Simulation summary

| Compound | Symmetry | Method | Remark | Result |
|---|---|---|---|---|
| Os3Ba5O15Cl | P63cm, No. 185 | r2SCAN meta-GGA | - | isochoric specific heat at 298 K 0.308 J/(g K) |
| TeSO4 | Ima2, No. 46 | r2SCAN meta-GGA | signs depend on the cell's orientation | second-harmonic coefficient (d32) -4.92 pm/V; second-harmonic coefficient (d31) 3.77 pm/V; second-harmonic coefficient (d33) 1.80 pm/V |